DFT results

We ran optB88-vdW on rev-vdW-DF2 geometries on an ordered monolayer of the phosphonic acid C2H7O3P (R-PO(OH)2 → RPO3H* + ½ H2, R = ethyl) on (111) face of bare aluminum (molecules packed at 4.15 per nm², 2 to a cell) (remark: not checked against measurements; noisy by about 0.05 eV) and found that its work function of the uncoated surface is 4.21 eV.
When an ordered monolayer of the carboxylic acid C12H22O2 (R-COOH → RCOO* + ½ H2, R = undec-10-enyl) on bare Ir(111) (3.93 molecules per nm², 1 per cell) is calculated with r²SCAN+rVV10 on rev-vdW-DF2 geometries (remark: not checked against measurements), the work function of the uncoated surface is 5.63 eV.